Simulation summary

Ga–Pb pair (neutral atoms, isolated), lowest-lying state found, measured from the free-atom dissociation limit
functional: scalar-relativistic LDA
remark: not checked against measurements; lacks spin-orbit coupling, which matters here
V(r = 1.1 Å): 131.0 eV
V(r = 1.2 Å): 82.10 eV
V(r = 1.3 Å): 51.80 eV
V(r = 1.4 Å): 32.67 eV
V(r = 1.5 Å): 20.40 eV
V(r = 1.6 Å): 12.43 eV

the reaction Ru(cyclo[CCHCHCHCH])* → Ru* + cyclo[CCHCHCHCH]* on Ru(10-15)
functional: r²SCAN+rVV10//rev-vdW-DF2
remark: this method puts whole depositions too far uphill
reaction energy relative to isolated adsorbed species, without coadsorbate interactions: -0.14 eV

CH2NH(ads) → CHNH(ads) + H(ads) on Si-terminated Mo5Si3(110)
functional: rev-vdW-DF2
remark: not checked against measurements
reaction energy relative to isolated adsorbed species, without coadsorbate interactions: 0.19 eV

gaseous BCl3(thf)⁺, doublet, cation of: trichloro(tetrahydrofuran)boron
functional: ωB97X-D3(BJ)
Hirshfeld charge on B: 0.15 e
minimum Hirshfeld atomic charge q(Cl): -0.03 e
most positive chlorine Hirshfeld atomic charge: 0.15 e
Hirshfeld charge on the tetrahydrofuran ligand: 0.59 e
spin population (Hirshfeld) of the boron atom: 0.02
lowest Hirshfeld spin population on a single Cl atom: 0.00

polar orthorhombic (Pca21) ZrO2 with Ti on 6.25% of the cation sites, clamped to the polar phase's (001) plane at +2% biaxial strain, in its own lowest orientation, one quasi-random Zr30Ti2O64 cell
functional: HSE06 on r²SCAN+rVV10 geometries
remark: not checked against measurements
highest occupied energy level vs. that of the ferroelectric Pca2_1 film, aligned on the anions: -0.01 eV
CBO with respect to the polar Pca21 film, aligned at the anions: 0.00 eV

CNH2* on Si-terminated NiSi2(111)
functional: r²SCAN+rVV10//rev-vdW-DF2
remark: the same calculation in rev-vdW-DF2 missed its lab check
E_form (ref. CH4(g), NH3(g), H2(g)): 2.84 eV

gas-phase ion-pair formation e⁻ + Zr(NMe2)(OH) → Zr(OH)⁺ + NMe2⁻ + e⁻
functional: PBE0-D3(BJ)//ωB97X-D3(BJ)
remark: not checked against measurements; a ground state's spin is unsure
thermodynamic energy threshold E_thr at 0 K: 9.40 eV

reaction CH4* → CH3* + H* on Al/Ni-terminated NiAl(110) precovered with 5.3 CH3 per nm², 0.94 nm² of surface per periodic cell
functional: r²SCAN+rVV10//rev-vdW-DF2
remark: the same calculation in rev-vdW-DF2 missed its lab check on clean surfaces' barriers
barrier height from the adsorbed reactant to the transition state: 1.42 eV
E_TS − E(separately adsorbed products): 1.13 eV
apparent activation energy relative to the gas-phase reactant: 1.25 eV
transition-state energy relative to that on the clean surface, both referenced to the gas phase: 0.08 eV

α-cristobalite SiO2(101) with 4.9 Si-CH3 per nm², F atom (in F5W; bonded to W; one of 5 alike) of reacted WF6 (split into CH3F5W (with CH3 from the slab, with no bond to the surface) and F (on Si)), coverage 0.61 per nm²
functional: r²SCAN+rVV10
remark: other products may be lower
F–W bond length: 1.86 Å
height above the topmost non-hydrogen atom of the adsorbate-free surface: 2.3 Å

bare TiN(100) surface, reaction Ru(C6H6)(chd) → Ru(chd)* + C6H6* (Ru(C6H6)(chd) = (benzene)(1,3-cyclohexadiene)ruthenium) at a full inhibitor layer of acetic acid (bound by AcOH → C2H3O2* + ½ H2; 5.6 per nm²), cell footprint 1.78 nm², gas pressure set to 10 Pa
functional: transition-state theory on optB88-vdW//r²SCAN+rVV10
remark: not checked against measurements; from a constrained structure, not a true saddle; with estimated vibrations
log10 k_fwd (k_fwd in s⁻¹, adsorbed reactant) at 250 °C: -45.3

CHCOH on Rh(111)
functional: rev-vdW-DF2
shortest adsorbate-to-substrate C–Rh bond distance: 1.98 Å
r(C–H) within the adsorbate: 1.10 Å
internal C-C bond length of the adsorbate: 1.41 Å
r(C–O) within the adsorbate: 1.34 Å
r(O–H) within the adsorbate: 0.98 Å

3R-MoS2 in #160, interstitial magnesium atom (Mg_i), growth conditions chosen to minimise the dopant's formation energy, Mg chemical potential -1.94 eV referenced to the element
functional: r²SCAN+rVV10 with HSE06 band edges
remark: a lower state may be missing; not checked against measurements
formation energy at the VBM for charge state +2: 0.16 eV
formation energy at the VBM for charge state +1: 1.29 eV
midgap formation energy: 1.58 eV

the gas-phase dissociative ionization e⁻ + SiI(NMe2)3 → SiI(NMe2)2⁺ + NMe2 + 2 e⁻
functional: PBE0-D3(BJ)//ωB97X-D3(BJ)
remark: not checked against measurements
thermodynamic energy threshold E_thr at 0 K: 9.71 eV

rutile TiO2 with 1 Nd for Ti and 1 interstitial H in 8 formula units, lowest arrangement found, stress-free, space group P1, the ideal rutile cell's axes a ≤ b
functional: DFT-LDA
remark: the same calculation in PBEsol on the r2SCAN+rVV10 structure missed its lab check; the rutile cell is partly reconstructed
ε_∞ along a: 6.19
ε^∞_bb: 6.15
c-axis electronic dielectric constant: 6.92

a-InGaZnO4 model prepared by cooling at 3 K/ps, In atom (bonded to 6 O at 2.11 to 2.57 Å), quenched sample no. 8, free of defects
functional: HSE06 on r²SCAN geometries
remark: such values missed their lab check, which had only other elements; a learned potential made the glass
nuclear quadrupole interaction constant C_Q(¹¹⁵In): 213 MHz

gaseous GaH(NH2), name: amidohydridogallium
functional: binary-encounter-Bethe (BEB) theory on Hartree-Fock orbitals with an ωB97M-V threshold
remark: not checked against measurements
maximum of the total ionization cross section σ_ion(E) for electron collisions: 6.20 Å²
electron impact energy at maximum σ_ion: 72 eV

AlN, interstitial oxygen atom (O_i), most favourable atomic arrangement for each defect charge
functional: HSE06 hybrid DFT
remark: not checked against measurements
formation energy relative to the unstrained crystal at -1.5% hydrostatic volume strain, defect charge 0: 187 meV
formation energy relative to the unstrained crystal at +1.5% hydrostatic volume strain, defect charge 0: -182 meV
ΔE_form (-2% biaxial strain, (001) plane, q = 0): 167 meV
ΔE_form (+2% biaxial strain, (001) plane, q = 0): -276 meV
E_form(ε = -1%) − E_form(ε = 0), uniaxial σ ∥ [100], q = 0, lowest-energy orientation: 1 meV
E_form(ε = +1%) − E_form(ε = 0), uniaxial σ ∥ [100], q = 0, lowest-energy orientation: -54 meV

bare Mo(110), reaction [CH3O3S]* + MoO2Cl2 → Cl* + [CH3O3S]MoO2Cl* at a full inhibitor layer of methanesulfonic acid (bound by MeSO3H → CH3SO3* + ½ H2; 5.9 per nm²), 1.54 nm² cell
functional: r²SCAN+rVV10
Bader charge of the reacting O atom at the transition state: -1.38 e
Bader charge of the reacting Cl atom at the transition state: -0.60 e

amorphous InZnO_x (In/Zn = 2/1), In atom (with a share of the trapped electrons; neighbours O at 2.03, 2.18, 2.18 and 2.39 Å; nearest metal In at 2.83 Å; 1.65 Å from the defect) at an O vacancy (charge 0; the missing O was bonded to 3 In; nearest metals In at 1.6 Å, In at 2.0 Å, In at 2.3 Å, In at 3.6 Å and In at 3.6 Å)
functional: r²SCAN ΔSCF
remark: not checked against measurements; a learned potential made the glass; it may ionize in a larger cell
E_B(In 3d) − ⟨E_B(In 3d, defect-free film)⟩: -0.49 eV

CH3CH* dissociation to CH3C* + H* over Si-terminated TiSi(210) (lattice constants b < c < a)
functional: harmonic transition-state theory on rev-vdW-DF2
remark: this method missed its lab check on barriers
base-10 logarithm of the forward reaction rate constant in s⁻¹ at 200 °C: 4.8
base-10 logarithm of the forward reaction rate constant in s⁻¹ at 300 °C: 6.3
base-10 logarithm of the forward reaction rate constant in s⁻¹ at 400 °C: 7.4
log10 of the reverse rate coefficient in s⁻¹ per surface site at 300 °C, for unit coverages of the reacting species: 8.8

a free-standing (110) film of 8 cation layers cut from monoclinic (P21/c) HfO2, with 1 × (3 O replaced by 2 N) on each face per 38 Å² cell
functional: r²SCAN+rVV10
remark: not checked against measurements; the k-mesh can miss a band edge
energy from the valence band maximum to the vacuum level (average of both surfaces): 5.59 eV
EA (average of both surfaces): 1.84 eV
theoretical band-gap energy (counting any surface states): 3.75 eV

a-Al2O3 with a surface OH coverage of 7.2 per nm², reaction [C5H7O2]* + Hf(NMe2)4 → NMe2* + [C5H7O2]Hf(NMe2)3* (Hf(NMe2)4 = tetrakis(dimethylamido)hafnium) at a full inhibitor layer of acetylacetone (enol) (bound by Hacac + OH* → C5H7O2* + H2O; 3.6 per nm²), less one molecule per cell,, cell footprint 1.11 nm²
functional: rev-vdW-DF2//r²SCAN+rVV10
remark: not checked against measurements; an unconfirmed saddle; one patch of a glass that a learned potential made; the slab has a lower form
ΔE‡ relative to the separated reactants: 1.79 eV
reaction barrier from the adsorbed state: 2.41 eV

the reaction NiCl2* + SiH3* → NiCl* + SiH3Cl* on Ni/Si-terminated NiSi(111)
functional: harmonic transition-state theory on r²SCAN+rVV10//rev-vdW-DF2
remark: the same calculation in rev-vdW-DF2 missed its lab check on barriers; a lower minimum lies just before the saddle; further bonds break past the saddle
log10(k_f/s⁻¹) at 200 °C, per site at unit coverages: 5.6
log10(k_f/s⁻¹) at 300 °C, per site at unit coverages: 7.1
log10(k_f/s⁻¹) at 400 °C, per site at unit coverages: 8.2

amorphous InZnO_x (In/Zn = 5/1), O atom (bonded to 3 In; to 4 In without the defect; 3.26 Å from the defect) at an O vacancy holding one H (charge -1; as H on metal; the missing O was bonded to 3 In; nearest metals In at 1.9 Å, In at 2.0 Å, In at 2.4 Å, In at 2.7 Å and Zn at 4.0 Å)
functional: r2SCAN meta-GGA
remark: not checked against measurements; a learned potential made the glass; the structure isn't a minimum in HSE06; it may ionize in a larger cell; metals trap two of the electrons, and in HSE06 such forms are almost never as stable as charge +1; without the cell's charged background, about 0.2 eV higher per unit of positive charge; with the core hole its sign may differ
O 1s BE shift (initial state only) vs. mean O BE of the defect-free film: -0.45 eV
O 1s BE shift (initial state only, same atom, defective minus pristine): -0.46 eV

4H-SiC, copper-for-carbon substitution (CuC), 4H, C(k) site, neutral charge state, 3 unpaired electrons, defect concentration 1×10²⁰ cm⁻³
functional: r²SCAN + T-matrix and Boltzmann transport
remark: this method missed its lab check; leaves out scattering by the defect's spin or reorientation
avg. phonon-defect scattering rate (ΔIFC only, f = 2 THz): 0.19 ns⁻¹
avg. phonon-defect scattering rate (ΔIFC only, f = 3 THz): 1.1 ns⁻¹
avg. phonon-defect scattering rate (ΔIFC only, f = 4 THz): 4.8 ns⁻¹
avg. phonon-defect scattering rate (ΔIFC only, f = 6 THz): 210 ns⁻¹
avg. phonon-defect scattering rate (ΔIFC only, f = 8 THz): 120 ns⁻¹
avg. phonon-defect scattering rate (ΔIFC only, f = 12 THz): 110 ns⁻¹

2H-stacked WS2 (P63/mmc) in which tantalum substitutes for 2% of the tungsten atoms (impurity density 3.7×10²⁰ cm⁻³), layered bulk, neutral dopants in a periodic supercell, undoped r2SCAN+rVV10 lattice parameters, without SOC
functional: r²SCAN on r²SCAN+rVV10 geometries
remark: not checked against measurements
Fermi level position below the valence band maximum of the undoped host at the same hole concentration with a jellium background: 0.268 eV

CH3CH_ad → CH3C_ad + H_ad on PtSi (011) (Si-terminated, axes b < a < c)
functional: RPBE//rev-vdW-DF2
barrier height from the adsorbed reactant to the transition state: 1.57 eV

a (001) superlattice of rutile TiO2 and SnO2, 2 and 2 cation planes in turn, stress-free, space group P-421m, the ideal rutile cell's axes a ≤ b
functional: DFT (PBEsol)
remark: not checked against measurements
cell length a: 4.673 Å
b: 4.673 Å
c-axis lattice constant: 3.095 Å
V/f.u.: 33.79 Å^3

β-Si3N4(0001) with 6.0 NH2 and 6.0 NH per nm², band of the rock of NH2 bonded to Si (7 modes per cell) at the reacting site before the step N-H* + MoCl5 → N-MoCl4* + HCl, 1.5 nm² cell
functional: rev-vdW-DF2
remark: such values missed their lab check in r2SCAN+rVV10
intensity-weighted mean harmonic frequency: 853 1/cm

gas-phase reaction SiMeCl3 + NH3 → SiMeCl2(NH2) + HCl
functional: ωB97M(2)//PBE0-D3(BJ)
remark: not checked against measurements; the barrier from the reactants' complex may be much higher
one-step barrier height in enthalpy at 298 K with respect to the free reactants: 59.3 kJ mol⁻¹

AlH2(CH2CHCH2)(ads) → AlH(CH2CHCH2)(ads) + H(ads) on RhAl(110) with mixed Al/Rh termination
functional: r²SCAN+rVV10//rev-vdW-DF2
remark: the same calculation in rev-vdW-DF2 missed its lab check
barrier height from the adsorbed reactant to the transition state: 0.03 eV
apparent activation energy relative to the gas-phase reactant: -3.63 eV

clean W(110), tricarbonyl(trimethylenemethane)ruthenium adsorbed on a full inhibitor layer of acetylacetone (enol) (bound by Hacac → C5H7O2* + ½ H2; 2.7 per nm²), less one molecule per cell,, cell footprint 1.48 nm², gas pressure set to 10 Pa
functional: transition-state theory on r²SCAN+rVV10
remark: not checked against measurements; with estimated vibrations
log10 θ_eq of the intact molecule at 250 °C, neglecting reactions: 0.0